Simulation summary

LAK on r2SCAN geometries run on amorphous In-Zn oxide (In:Zn = 2:1), O atom (bonded to 3 In and 1 Zn; 2.85 Å from the defect) at an O vacancy holding one H (charge +1; as H on metal; the missing O was bonded to 3 In and 1 Zn; nearest metals In at 2.0 Å, Zn at 2.2 Å, In at 2.2 Å, In at 2.7 Å and Zn at 3.3 Å) (remark: such values missed their lab check; a learned potential made the glass) finished: ¹⁷O quadrupolar coupling constant C_Q = -3.40 MHz
a mean-field microkinetic model on r2SCAN+rVV10//rev-vdW-DF2 (worse than guessing on published processes) run on Ni(Me-amd)2/N2H4 thermal ALD of Ni on Ni(111), doses: 10 Pa for 2 s then 100 Pa for 10 s, with 5 s purges, Me-amd: N,N'-dimethylacetamidinate (remark: this model missed its lab check; the model has no sink for the precursor's carbon, so any that stays limits growth; saturation is unsure, as dense layers rebuild the surface; no growth of Ni, with solid C favoured; that may be false, as this functional puts deposition too far uphill) finished: net Ni atom uptake per ALD cycle at 100 °C = 0.00 atoms/nm², net Ni atom uptake per ALD cycle at 200 °C = 0.00 atoms/nm²
r2SCAN+rVV10 run on single V atom on unsupported 1H-phase MoSe2 monolayer with one substitutional O at an upper-face Se site (remark: this method missed its lab check) finished: penetration transition-state energy vs. free atom = -0.46 eV, saddle-point energy for V permeation through the sheet, relative to bulk V = 4.46 eV, relative energy of the pass-through transition state (zero: adatom on pristine sheet) = 1.52 eV
HSE06 on r2SCAN geometries run on a-InZnO (In:Zn = 1:2), In atom (bonded to 6 O; 3.81 Å from the defect) at interstitial H (charge -1; as H on metal; nearest metals Zn at 1.7 Å, Zn at 2.0 Å, In at 2.0 Å, In at 2.8 Å and Zn at 3.3 Å) (remark: such values missed their lab check, which had only other elements; a learned potential made the glass; it may ionize in a larger cell; usually not the lowest form at this charge) finished: ¹¹⁵In quadrupolar coupling constant C_Q = -131 MHz
r2SCAN on r2SCAN+rVV10 geometries run on bare, distorted (100) surface of cubic TaN, C atom (bonded to F and 2 C) of intact adsorbed hexafluorobutadiene, surface concentration Γ = 0.65 nm⁻² (remark: the thin slab distorts; the surface is metastable, as it has a lower form; at best metastable, as a reacted form is lower) finished: C Bader charge (ground state) = 0.59 e, QTAIM charge of C in the presence of the core hole, including the hole's charge = -0.50 e, Bader electron gain ΔN of the adsorbate in response to core ionization (overestimates the transferred charge) = 0.89
r2SCAN on r2SCAN+rVV10 geometries run on clean Al(111), reacted CO2 (split into O (on Al) and CO (on Al)), surface concentration Γ = 0.91 nm⁻² (remark: other products may be lower) finished: post-adsorption work function φ = 4.14 eV
r2SCAN+rVV10 on rescaled r2SCAN geometries run on orthorhombic Ni2Si in Pnma, P interstitial defect (P_{i}), most stable site, P takes a site of Si and pushes that atom out, P next to 9 Ni, host Ni/Si displaced off the lattice sites, P taken from P2 gas (remark: not checked against measurements; the lowest interstitial has a host atom off its site, which may take a high barrier to reach; in the undisturbed crystal it would dissolve less, bind to vacancies more strongly and perhaps move faster) finished: dissolution energy neglecting zero-point vibrations = 2.19 eV, zero-point-corrected dissolution energy (zero-point term from r²SCAN) = 2.24 eV
HSE06-D3(BJ)//r2SCAN+rVV10 with a CCSD(T) cluster correction run on amorphous SiO2 with 4.1 F per nm², etch step (*O)3SiF + HF(g) + HF(g) → (*O)2SiF2 + *OH + HF(g) (HF breaking the Si-O back bond, with a second HF as the proton's relay), at the Si that starts bonded to F at 1.56, O at 1.61, O at 1.62 and O at 1.64 Å, whose 1.64 Å bond breaks, 1.45 nm² cell (remark: r2SCAN+rVV10 missed its lab check on barriers; one patch of a glass that a learned potential made; one site of one small amorphous model; the surface is metastable, as it has a lower form) finished: activation energy Ea with respect to the adsorbed reactant state = 1.14 eV, ETS (relative to separated reactants) = 0.56 eV, reverse barrier from the adsorbed products = 2.06 eV, overall energy barrier (largest increase from any state to a subsequent one, including desorption) = 1.14 eV
B3LYP-D4/C-PCM run on cleavage of the Si-C bond in SiF3-CH2F by aqueous F⁻, a cluster model for as-deposited and plasma-treated low-k dielectrics, associative attack at 1 molar etchant, with 3 more water molecules included explicitly (remark: this method missed its lab check) finished: free energy rise between the two structures that determine the ωB97M-V barrier (25 °C) = 132.0 kJ mol⁻¹
binary-encounter-Bethe (BEB) theory on G0W0 levels//ωB97X-D3(BJ) run on gaseous Ru(CO)4(SMe2), name: tetracarbonyl(dimethyl sulfide)ruthenium (remark: not checked against measurements) finished: total electron-impact ionization cross section at 50 eV = 26.1 Å², total electron-impact ionization cross section at 70 eV = 28.1 Å², total electron-impact ionization cross section at 100 eV = 27.9 Å², total electron-impact ionization cross section at 200 eV = 22.9 Å², total electron-impact ionization cross section at 500 eV = 13.8 Å², total electron-impact ionization cross section at 1000 eV = 8.47 Å²
PBEsol on HSE06 geometries run on wurtzite GaN in P6_3mc, defect pair of Mn on the Ga site and In on the Ga site (Mn_{Ga}–In_{Ga}), charge 0, spin 2, about Cs symmetry, nucleus: Ga with 4 N at 1.92 to 1.96 Å, 3.22 Å from the atom with the most spin, mean of 2 alike (remark: the isotropic part lacks core polarization) finished: isotropic hf interaction constant a of ⁶⁹Ga = 19.3 MHz, b(⁶⁹Ga) (axial hf term, A∥ = a + 2b) = 1.15 MHz
HSE run on monoclinic HfO2, defect pair of W on the Hf site and Sn on the Hf site (W_{Hf}–Sn_{Hf}), charge +1, spin 1/2, about C1 symmetry, nucleus: Hf with 7 O at 2.03 to 2.23 Å, 3.43 Å from the atom with the most spin (remark: hardly checked against measurements for such a metal; the isotropic part lacks core polarization) finished: isotropic component of the ¹⁷⁷Hf hyperfine tensor = 26.0 MHz, dipolar ¹⁷⁷Hf hyperfine coupling constant T (A∥ = a_iso + 2T) = 0.98 MHz